Computed values

hexagonal InGaO3 (P63/mmc) by r²SCANh (remark: without LO-TO splitting) -> highest Γ-point phonon frequency 688 cm-1